1. MgNbZnNi (F-43m): HSEsol calculated band gap E_g 0.0 eV